Simulation summary

Within r2SCAN+rVV10, the band of the O-H stretch of weakly hydrogen-bonded OH bonded to Hf and Si (one mode per cell) at the reacting site after the step O-HfCl3* + tBuOH → O-HfCl2(OtBu)* + HCl (earlier: HfCl4 binds at O-H and loses Cl as HCl) on α-cristobalite SiO₂(101) surface with 4.9 single silanol groups per nm² (in-plane cell area of 1.6 nm²) (remark: not checked against measurements; the product may have lower forms) is found to have an infrared intensity per cell for polarization perpendicular to the surface of 2.0 km/mol.